Computed values

formula & system & theory & remark & Zn 1s XPS binding energy shift (initial-state approximation) referenced to the mean of all Zn sites in the defect-free film [eV] & change in the atom's initial-state Zn 1s binding energy on introducing the defect [eV] \\
\hline
InGaZnO$_4$ in the amorphous state & Zn atom (bonded to 5 O; 2.49 Å from the defect) at interstitial H (charge -1; as a hydroxyl; nearest metals Zn at 2.4 Å, Ga at 2.4 Å, Zn at 2.5 Å, In at 2.7 Å and In at 2.8 Å) & r2SCAN & not checked against measurements; a learned potential made the glass; metals trap two of the electrons, and in HSE06 such forms are almost never as stable as charge +1; without the cell's charged background, about 0.2 eV higher per unit of positive charge; with the core hole its sign may differ & 0.21 & -0.07 \\